Within DFT-PBEsol, MgAl2TiO6 (R3) is found to have a θD from the mean sound velocity of 827.4 K.
Within DFT-PBEsol, VCrW (I4mm) is found to have a θD from the mean sound velocity of 430.4 K.
Within DFT (LDA), BeCd2SeTe2 (P3m1) is found to have a θD from the mean sound velocity of 173.1 K.
Mg3Rh2Cu (Cmmm) was studied in DFT-HSE06, where its θD from the mean sound velocity equals 405.2 K.
Within DFT-PBEsol, Cu2P (Fm-3m) is found to have a θD from the mean sound velocity of 397.4 K.
Na2CuRhCl6 (R3) was studied in DFT-PBEsol, where its θD from the mean sound velocity equals 185.7 K.
NbZn (P4/mmm) was studied in DFT-HSE06, where its θD from the mean sound velocity equals 400.8 K.
Cu2ZnCl4 (P-42m) was studied in DFT (LDA), where its θD from the mean sound velocity equals 225.1 K.
HgBe2SSe2 (P3m1) was studied in DFT-PBEsol, where its θD from the mean sound velocity equals 291.4 K.
Cs2Sn2PSb (P3m1) was studied in SOGGA11, where its θD from the mean sound velocity equals 147.1 K.
Within DFT-PBEsol, ZnAl2SnP4 (I-42m) is found to have a θD from the mean sound velocity of 417.0 K.
Rb2CuBi (Cmcm) was studied in DFT-PBEsol, where its θD from the mean sound velocity equals 111.0 K.
NiPdAg2O4 (P2/m) was studied in DFT-HSE06, where its θD from the mean sound velocity equals 342.8 K.
CsClF2 (C2/m) was studied in DFT-PBEsol, where its θD from the mean sound velocity equals 109.9 K.
Zn3InAlSe5S (R3) was studied in PET-OMat-S (machine-learned potential), where its θD from the mean sound velocity equals 248.1 K.
Within DFT-PBEsol, CuGe2Bi3 (Imm2) is found to have a θD from the mean sound velocity of 147.6 K.
Within DFT-PBEsol, LiAgGa2S4 (I-4) is found to have a θD from the mean sound velocity of 292.5 K.
Within DFT-PBEsol, Rb2AuCl (P4/mmm) is found to have a θD from the mean sound velocity of 148.4 K.
LaBr2I (Cmcm) was studied in DFT-r2SCAN, where its θD from the mean sound velocity equals 140.9 K.
Mg6SSe5 (C2/m) was studied in DFT-PBEsol, where its θD from the mean sound velocity equals 411.2 K.
Within vdW-DF2, CdPbSe2 (P4/mmm) is found to have a θD from the mean sound velocity of 198.8 K.
Within DFT-r2SCAN, Mg3SnSe4 (Cmmm) is found to have a θD from the mean sound velocity of 329.1 K.
Within DFT-r2SCAN, MoAs2 (C2/m) (at a pressure of 5 GPa) is found to have a θD from the mean sound velocity of 461.0 K.
TiMo3B4 (Pmm2) was studied in DFT-HSE06, where its θD from the mean sound velocity equals 822.7 K.